Simulation summary

hydroxylated α-Al$_2$O$_3$ (0001) facet with bridge-bonded OH at a surface concentration of 15.3/nm², surface O atom (bonded to H and 2 Al, and to Hf of the adsorbate; donating 2 H bonds to O; level with the adsorbate-free surface's top heavy atom) beside the adsorbed product of the step O-H* + HfBr4 → O-HfBr3* + HBr, coverage 0.73 per nm² by r2SCAN on r2SCAN+rVV10 geometries (remark: the product may have lower forms) -> Bader effective charge of oxygen in the ground state -1.50 e, Bader charge on O in the core-hole state, including the charge of the hole -0.95 e
tetragonal SrTiO3 (I4/mcm), vacancy of O next to a vacancy of Ti, charge -2, on the O site with 2 Ti at 1.96 Å and 4 Sr at 2.67 to 2.85 Å by r2SCAN meta-GGA -> atoms-in-molecules (AIM) charge of one oxygen atom 4.8 Å from the defect's center -1.26 e, atoms-in-molecules (AIM) charge of one titanium atom 4.9 Å from the defect's center 2.25 e
MIM structure with a monoclinic ZrO$_2$(010) dielectric, TiN(001) electrodes and 5.5 × 10¹⁴ cm⁻² of excess O, O atom (bonded to 1 Ti at 2.01 Å and 3 Zr at 2.30 to 2.48 Å; 4.0 Å from the defect's centre; 2.1 Å into the monoclinic ZrO2(010) from the electrode's outer plane) at an O vacancy (2.0 Å into the monoclinic ZrO2(010) from the electrode's outer plane) in a stack by r2SCAN meta-GGA (remark: one small model of the interface; includes a wider rearrangement of the stack; atoms move off their sites; the defect has rebonded away from its first site) -> Bader atomic charge Q$_B$(O) in the electronic ground state -1.33 e, number of electrons gained by the core-ionized atom in bands within ~1 eV of E$_F$ 0.00
InGaZnO$_4$ (IGZO) (P2/m), silver-for-gallium substitution, Ga and Zn ordered in rows, charge 0, atom: O with 1 Ag at 1.99 Å and 3 In at 2.23 to 2.26 Å, 2.0 Å from the defect by r2SCAN meta-GGA -> ground-state partial charge on oxygen from Bader analysis -1.12 e, change in O Bader charge relative to the perfect crystal 0.18 e
quartz (silica) (P3$_2$21), hydrogen interstitial defect neighboring interstitial oxygen, charge -1 by r2SCAN meta-GGA -> mean Bader charge on 2 O atoms at 2.7 Å from the defect centre -1.61 e, atoms-in-molecules (AIM) charge of one oxygen atom 3.1 Å from the defect's center -1.62 e, mean Bader charge on 2 O atoms at 3.3 Å from the defect centre -1.62 e, atoms-in-molecules (AIM) charge of one silicon atom 3.4 Å from the defect's center 3.23 e, mean Bader charge on 2 O atoms at 3.8 Å from the defect centre -1.62 e, atoms-in-molecules (AIM) charge of one silicon atom 3.8 Å from the defect's center 3.22 e
OH/H-terminated Si(100)-(2×1) (one of each per dimer, all OH on the same side of the dimer row), O atom (in CO2; bonded to C, and to Si of the surface) of reacted CO2 (inserted into a surface Si-Si bond), coverage 0.85 per nm² by r2SCAN on r2SCAN+rVV10 geometries (remark: other products may be lower) -> Bader effective charge of oxygen in the ground state -1.40 e, Bader charge on O in the core-hole state, including the charge of the hole -0.82 e, Bader electrons gained by the adsorbate upon core-hole creation (overestimates the charge transfer) 0.37
cubic indium oxide, carbon-for-oxygen substitution neighboring a fluorine-for-oxygen substitution, charge -1 by r2SCAN meta-GGA -> atoms-in-molecules (AIM) charge of one oxygen atom 4.4 Å from the defect's center -1.29 e, atoms-in-molecules (AIM) charge of one oxygen atom 4.5 Å from the defect's center -1.29 e
adsorbate-free Ru (0001) facet, O atom (in C4O4W; bonded to C; one of 2 alike) of the adsorbed product of the step W(CO)5* → W(CO)4* + CO* (earlier: W(CO)6 dissociates at its bond to CO), coverage 0.99 per nm² by r2SCAN on r2SCAN+rVV10 geometries (remark: the product may have lower forms; a charge-transfer final state, so the main line may lie higher) -> Bader charge on O in the core-hole state, including the charge of the hole -0.72 e, Bader electrons gained by the adsorbate upon core-hole creation (overestimates the charge transfer) 0.92
clean MgO(100), O atom (bonded to Mo, and to Mg of the surface; O-Mo 1.71 Å, O-surface Mg 2.18 Å) of intact adsorbed MoO2Cl2, coverage 0.71 per nm² by r2SCAN on r2SCAN+rVV10 geometries (remark: a bond of the surface opens; less sure, as electrons probably drifted into a level that the hole pulls down) -> Bader charge on O in the core-hole state, including the charge of the hole -0.59 e, Bader electrons gained by the adsorbate upon core-hole creation (overestimates the charge transfer) 0.31
amorphous HfO$_2$ surface at a coverage of 6.7 OH per nm², surface O atom (bonded to 2 Hf, and to C of the adsorbate; 1.8 Å below the adsorbate-free surface's top heavy atom) beside reacted CH2 (turned into CH3 (with H from the slab, on O)), coverage 0.84 per nm² by r2SCAN on r2SCAN+rVV10 geometries (remark: one small patch, and a learned potential made the glass; other products may be lower) -> Bader effective charge of oxygen in the ground state -1.25 e, Bader charge on O in the core-hole state, including the charge of the hole -0.73 e
hydroxyl-terminated wurtzite ZnO(0001) with bridging OH at a surface density of 5.6 nm⁻², surface O atom (bonded to Zn, and to Si of the adsorbate; accepting an H bond from O; 0.7 Å above the adsorbate-free surface's top heavy atom) beside reacted SiMe3Cl (split into C3H9Si (on O) and Cl (on Zn)), coverage 0.92 per nm² by r2SCAN on r2SCAN+rVV10 geometries (remark: the slab has an unscreened polarization field; other products may be lower) -> Bader effective charge of oxygen in the ground state -1.50 e, Bader charge on O in the core-hole state, including the charge of the hole -0.87 e
monoclinic zirconia, chlorine-for-oxygen substitution, charge -1, on the O site with 3 Zr at 2.05 to 2.16 Å by r2SCAN meta-GGA -> atoms-in-molecules (AIM) charge of one oxygen atom 3.3 Å from the defect's center -1.31 e, atoms-in-molecules (AIM) charge of one zirconium atom 3.3 Å from the defect's center 2.65 e, atoms-in-molecules (AIM) charge of one zirconium atom 3.5 Å from the defect's center 2.61 e, atoms-in-molecules (AIM) charge of one zirconium atom 4.0 Å from the defect's center 2.63 e, atoms-in-molecules (AIM) charge of one oxygen atom 4.4 Å from the defect's center -1.34 e, atoms-in-molecules (AIM) charge of one zirconium atom 4.6 Å from the defect's center 2.63 e
C-type yttrium oxide, germanium-for-yttrium substitution, charge -1, on the Y site with 6 O at 2.28 Å, atom: O with 1 Ge at 2.01 Å and 3 Y at 2.26 to 2.33 Å, 2.0 Å from the defect by r2SCAN meta-GGA -> ground-state partial charge on oxygen from Bader analysis -1.43 e, change in O Bader charge relative to the perfect crystal 0.04 e
wurtzite beryllium oxide (P6$_3$mc), beryllium-site vacancy neighboring a hydrogen interstitial defect, charge -1 by r2SCAN meta-GGA -> atoms-in-molecules (AIM) charge of one oxygen atom 1.3 Å from the defect's center -1.61 e, mean Bader charge on 3 O atoms at 1.9 Å from the defect centre -1.69 e, mean Bader charge on 3 Be atoms at 2.4 Å from the defect centre 1.72 e, atoms-in-molecules (AIM) charge of one beryllium atom 2.6 Å from the defect's center 1.72 e, atoms-in-molecules (AIM) charge of one oxygen atom 2.6 Å from the defect's center -1.72 e, mean Bader charge on 3 Be atoms at 2.7 Å from the defect centre 1.72 e
tetragonal germanium dioxide, gallium-for-germanium substitution neighboring an oxygen-site vacancy, charge +1 by r2SCAN meta-GGA -> mean Bader charge on 2 O atoms at 3.5 Å from the defect centre -1.27 e, atoms-in-molecules (AIM) charge of one germanium atom 3.6 Å from the defect's center 2.60 e, atoms-in-molecules (AIM) charge of one oxygen atom 3.7 Å from the defect's center -1.27 e, atoms-in-molecules (AIM) charge of one oxygen atom 4.2 Å from the defect's center -1.30 e, atoms-in-molecules (AIM) charge of one oxygen atom 4.7 Å from the defect's center -1.31 e
IrSi (iridium monosilicide) (Pnma), oxygen interstitial defect, most stable site, O next to 1 Si and 3 Ir by r2SCAN meta-GGA -> Bader charge on O -1.28 e, V$_{Bader}$(O) 9.4 Å³